Computed values

Calculations on 6-atom rhodium cluster on the (110) surface of tantalum (energetically preferred flat adsorption geometry) with r2SCAN+rVV10 yield a shortest Rh-Rh distance in the cluster of 2.86 Å, a closest contact with a surface Ta atom of 2.46 Å, a cluster net charge from Bader analysis of -5.06 e, a net spin magnetisation of the cluster by Hirshfeld partitioning of 0.0 μ_B and an energy to detach the cluster from the support with its shape held frozen (positive if bound) of 33.66 eV.

With r2SCAN+rVV10, we obtain for wurtzite Al0.75Sc0.25N with Ga on 16.7% of the cation sites ((0001) film at +3% biaxial strain, one quasi-random Al28Sc12Ga8N48 cell, uniform polarization reversal through the layered hexagonal structure) (remark: this method missed its lab check; real films switch at far lower fields) an Ec,int from the path's maximum slope, forward direction of 17.3 MV/cm and a backward-switching intrinsic Ec, from the steepest gradient of the energy–polarization path of 16.9 MV/cm.

With r2SCAN meta-GGA, we obtain for wz-AlN:Mg,Hf with 4.17% Mg and 4.17% Hf as percentages of all cation sites (zero stress, one Al₄₄Mg₂Hf₂N₄₈ special quasirandom structure (SQS), single-domain) (remark: the same calculation in r2SCAN+rVV10 missed its lab check) a d33 of 6.5 pm/V, a d31 of -2.6 pm/V, a d15 of -2.6 pm/V and an effective d33,f of a film clamped by its substrate, along c of 4.82 pm/V.

With PBEsol molecular dynamics, we obtain for one impact of a neutral 6.8 eV Xe atom on clean (111)-oriented platinum surface (impact at 45° to the surface normal on a slab at 0 K, incoming line at perpendicular distances of 0.88 and 1.29 Å from two uppermost Pt atoms) (remark: not checked against measurements; one trajectory, not a mean) a substrate broken-bond count (final state) of 0.00.

With ωB97M-V/SMD//B3LYP-D4, we obtain for the third transition state in the aqueous cleavage of the W-O bond of WO2(OH)-OWO2OH (a cluster model of WO3) by H2SO4 (3 further explicit waters, etchant at 1 mol/L, its parts already together, a path on which the metal first binds the new group; at this point: W-O breaks) an IAO charge on the central W atom of 2.09 e and a partial charge on the leaving oxygen from intrinsic atomic orbital analysis of -0.72 e.

Calculations on the etch step (*N)3Si(NH2) + H2O(g) → (*N)2Si(NH2)(OH) + *NH (H2O breaking the Si-N back bond) on amorphous Si3N4 with 4.3 NH2 and 4.3 NH per nm² (at the Si that starts bonded to N at 1.73, N at 1.73, N at 1.79 and N at 1.79 Å, whose 1.79 Å bond breaks, 1.16 nm² cell) with r2SCAN+rVV10 (remark: not checked against measurements; its edge-sharing tetrahedra may be unusually reactive; one patch of a glass that a learned potential made; one site of one small amorphous model; the surface is metastable, as it has a lower form) yield a reaction energy from separated reactants to product of -1.55 eV.

Calculations on C on O's site next to Sn on Si's site in alpha-quartz SiO2 (P3221) (charge -1, spin 1/2, about C1 symmetry) with HSE06 hybrid DFT yield a total spin population on the C atoms of 0.83 electrons, a total spin population on the O atoms of 0.11 electrons, a total spin population on the Si atoms of 0.04 electrons and a total spin population on the Sn atoms of 0.03 electrons.

Calculations on interstitial Ni in Ni2Si (Pnma) with RPBE (remark: the same calculation in r2SCAN missed its lab check on diffusion in compounds) yield an Em (∥ a) of 0.28 eV, an Ea for diffusion ∥ a, including the formation energy, stoichiometric material at 300 °C of 3.28 eV, a migration barrier along b of 0.25 eV, a Qb (formation plus migration), stoichiometric composition at 300 °C of 3.24 eV, a migration energy along the c axis of 0.28 eV and an activation energy for diffusion along c (formation + migration), stoichiometric crystal at 300 °C of 3.28 eV.

Calculations on the Si-O bond-breaking reaction of water with the borosilicate glass model SiF₃-OB(OH)₂ in aqueous solution (aided by H₃PO₄) (associative pathway, 3 additional explicit waters, etchant concentration 1 mol/L) with PBE0-D3(BJ)/SMD//B3LYP-D4 (remark: this method missed its lab check; in ωB97M-V/SMD it lies below a neighboring minimum, so is no barrier from that side) yield a free energy of the hydrogen-transfer transition state TS2 with respect to the isolated reactants at 25 °C of 14.7 kJ/mol and a Gibbs free energy of TS3 (H transfer) relative to the separated reactants at 25 °C of 32.0 kJ/mol.

With LAK + defect scattering theory, we obtain for a Ti-on-Ni substitution (Ti_Ni) in NiSi₂ (nickel disilicide) (Fm3̄m) (remark: not checked against measurements; the real crystal may never be dilute in its defects) a residual resistivity per atomic percent in the dilute limit of 23.9 μΩ cm per at.%.

With HSE06 hybrid DFT, we obtain for a vacancy–P defect pair (V_Si–P_Si) in 4H-carborundum (4H polytype, charge -2, spin 1/2, on the hexagonal site of Si and the quasi-cubic site of Si, about C1 symmetry, nucleus: C with 4 Si at 1.88 to 1.90 Å, 2.92 Å from the atom with the most spin) a ¹³C isotropic hyperfine parameter a_iso of 16.4 MHz, a dipolar part of the ¹³C hyperfine interaction, (A∥ − A_iso)/2 of 5.59 MHz, an integrated spin magnetization in the atom's Voronoi volume of 0.048 electrons, an integrated s spin density inside the atomic PAW sphere of 0.003 electrons and a Np↑ − Np↓ in the atom's PAW sphere of 0.029 electrons.

Calculations on gaseous CH3CH2CH(CH3)NH with ωB97M-V//ωB97X-D3(BJ) (remark: not checked against measurements) yield an IP_ad (cation rearranges during geometry optimization) of 4.68 eV.

With PBEsol on HSE06 geometries, we obtain for Ga on Zn's site next to a vacancy of Zn in InGaZnO4 (P2/m) (Ga and Zn ordered in rows, charge 0, spin 1/2, about Cs symmetry, nucleus: Zn with 4 O at 1.96 to 2.02 Å, 4.38 Å from the atom with the most spin) (remark: this charge is never the stable one; the isotropic part lacks core polarization) an isotropic part of the zinc-67 hyperfine coupling of -3.92 MHz and a ⁶⁷Zn dipolar hyperfine coupling T (A∥ = a_iso + 2T) of 1.02 MHz.

Calculations on a surface Si atom (bonded to 3 Si and 4 Ti, and to C of the adsorbate; 0.2 Å above the adsorbate-free surface's top heavy atom) beside intact adsorbed acetylacetone (enol) on clean C54-TiSi₂(001) (θ = 0.64 nm⁻²) with r2SCAN ΔSCF on r2SCAN+rVV10 geometries (remark: its lab check passed, but had no case like this; the thin slab distorts; the surface is metastable, as it has a lower form) yield a binding energy of the Si 2p3/2 photoemission line (zero at the Fermi level, calibrated using one measured line) of 99.40 eV, a XPS chemical shift of Si 2p3/2 from the substrate component of 0.43 eV, an initial-state contribution to the substrate-referenced silicon 2p3/2 binding-energy shift of 0.40 eV and a final-state (screening) contribution to the Si 2p3/2 binding energy shift from the substrate line of 0.03 eV.

With r2SCAN meta-GGA, we obtain for a Ga atom (bonded to 4 O; 2.83 Å from the defect) at interstitial H (charge -1; as H on metal; nearest metals Zn at 1.6 Å, Zn at 1.8 Å, Ga at 2.8 Å, Ga at 2.9 Å and Ga at 3.1 Å) in amorphous Ga-Zn-O with Ga:Zn = 1:2 (remark: not checked against measurements; a learned potential made the glass; usually not the lowest form at this charge; without the cell's charged background, about 0.2 eV higher per unit of positive charge; with the core hole its sign may differ) an initial-state Ga 1s binding energy relative to the average for gallium in the defect-free film of 0.25 eV and a Ga 1s BE shift (initial state only, same atom, defective minus pristine) of 0.06 eV.

Calculations on a free pair of neutral beryllium atoms (most stable electronic state found, E = 0 for the dissociated atoms) with scalar-relativistic MP2 (remark: not checked against measurements) yield a V(r = 0.6 Å) of 42.87 eV, a V(r = 0.7 Å) of 29.36 eV, a V(r = 0.8 Å) of 21.40 eV, a V(r = 0.9 Å) of 16.08 eV, a V(r = 1 Å) of 12.11 eV and a V(r = 1.1 Å) of 9.000 eV.

With CCSD(T)//ωB97X-D3(BJ), we obtain for the gas-phase dissociation ScCl2I → ScClI + Cl (remark: not checked against measurements) a dissociation energy at 0 K of 5.35 eV.

With unimolecular rate theory on CCSD(T)//PBE0-D3(BJ), we obtain for gaseous Al(CH2CHCH2)(N(CH3)2)2 (10 Pa in 100 Pa N₂) (remark: the same calculation in ωB97M-V missed its lab check on main-group rates) a log10 of the total unimolecular decomposition rate constant in s⁻¹ at 100 °C, one-step channels of -9.7, a log10 of the total unimolecular decomposition rate constant in s⁻¹ at 200 °C, one-step channels of -5.0, a log10 of the total unimolecular decomposition rate constant in s⁻¹ at 300 °C, one-step channels of -1.8, a log10 of the total unimolecular decomposition rate constant in s⁻¹ at 400 °C, one-step channels of 0.4 and a thermal decomposition temperature, defined by k = 0.01 s⁻¹ for total one-step unimolecular decomposition of 295 °C.

Calculations on oxygen vacancy near the a-HfO₂/a-InGaZnO₄ interface (1.0 Å into the amorphous InGaZnO4 from interface 1, total charge +2, reaction: H in the O vacancy + H on a nearby anion → the vacancy + H2) with HSE06 hybrid DFT (remark: one path at one site in one model; not checked against measurements) yield an activation energy of the forward reaction of 2.21 eV, a reverse barrier of 0.60 eV and a ΔE_rxn of 1.61 eV.

Calculations on an In atom (neighbours O at 2.08, 2.09, 2.13, 2.14, 2.33 and 2.64 Å; nearest metal Ga at 3.02 Å; 4.97 Å from the defect) at an O vacancy (charge +1; the missing O was bonded to 1 In and 2 Zn; nearest metals Zn at 1.6 Å, In at 2.0 Å, Zn at 2.5 Å, Zn at 3.3 Å and Zn at 3.4 Å) in amorphous In-Ga-Zn oxide (In:Ga:Zn = 2:1:3) with HSE06 on r2SCAN geometries (remark: a learned potential made the glass; the structure isn't a minimum in HSE06; it may ionize in a larger cell; this form is never the stable one in HSE06) yield a local s spin magnetization inside the PAW sphere of 0.003 electrons, a np↑ − np↓ within the atomic PAW sphere of 0.001 electrons and a net spin of d character in the atom's projector augmented-wave sphere of 0.001 electrons.

Calculations on a Hf atom (bonded to 4 Cl, and to 2 F of the surface) of intact adsorbed HfCl4 on fluorinated monoclinic HfO2(-111), with 18.3 F per nm² (coverage 0.76 per nm²) with r2SCAN ΔSCF on r2SCAN+rVV10 geometries (remark: its lab check passed, but had no case like this; the surface is metastable, as it has a lower form; partly dissociated, with a bond stretched by over 18%; a bond of the surface opens; less sure for a transition metal in a compound) yield a XPS chemical shift of Hf 4f7/2 from the substrate component of -0.14 eV, an initial-state contribution to the substrate-referenced hafnium 4f7/2 binding-energy shift of -0.51 eV and a final-state (screening) contribution to the Hf 4f7/2 binding energy shift from the substrate line of 0.37 eV.

Calculations on gaseous MoEtCl4⁺ (rearranged, cation of: tetrachloro(ethyl)molybdenum) with ωB97M-V//ωB97X-D3(BJ) yield a multiplicity of the most stable spin state of 3.

With binary-encounter-Bethe (BEB) theory on Hartree-Fock orbitals with an ωB97M-V threshold, we obtain for gaseous Se(vinyl)2 (name: divinylselenium) (remark: not checked against measurements) a kiz (Maxwellian, Te = 2 eV) of 6.9e-16 m³/s, a kiz (Maxwellian, Te = 3 eV) of 4.3e-15 m³/s, a kiz (Maxwellian, Te = 5 eV) of 2.3e-14 m³/s and a kiz (Maxwellian, Te = 10 eV) of 1.1e-13 m³/s.

With transition-state theory on ωB97M-V//r2SCAN+rVV10, we obtain for the reaction Ru(chd)(CO)3 → RuC9H8O3* (in which its C bonds to the surface's O; Ru(chd)(CO)3 = tricarbonyl(1,3-cyclohexadiene)ruthenium) on hydroxylated monoclinic ZrO2(-111), with 4.5 bridging OH per nm² (1.33 nm² cell, gas at 10 Pa) (remark: r2SCAN+rVV10 missed its lab check on sticking probabilities; with estimated vibrations) a log10 of the forward rate constant from the adsorbed state (s⁻¹) at 250 °C of 1.5.